Computed values

Calculations on a sheet of Ge4SeS3 with HSE06 yield an ionization energy of 4.60 eV.

Calculations on the (010) surface of PbSO3 (P21/m) (10.6 Å film) with HSE06@PBE yield an ionization energy of 6.89 eV.

With HSE06@PBE, we obtain for a 2D sheet of α-HfNBr (number of layers: 2) an ionization energy of 6.81 eV.

Calculations on Si substituting for B (SiB) in a sheet of BN (with 11.1% silicon) with HSEsol (remark: doubtful) yield an ionization energy of 5.20 eV.

With HSE06@PBE, we obtain for a (110)-oriented cubic CdSe surface (F4̄3m) (film 8.6 angstroms in thickness) an ionization energy of 6.25 eV. In experiments on CdSe (wurtzite, P63mc), the ionisation energy is 6.62 eV ((110) face, photothreshold).

With PBE, we obtain for a (010)-oriented Zn₂SiO₄ surface (Pbam) (film 9.4 angstroms in thickness) an ionization energy of 5.71 eV.

With PBE, we obtain for a sheet of WSe2 an ionization energy of 5.09 eV.

Calculations on a (112̄0)-oriented GaInN₂ surface (P3m1) (film 6.7 angstroms in thickness) with revPBE+D3(BJ) yield an ionization energy of 5.31 eV.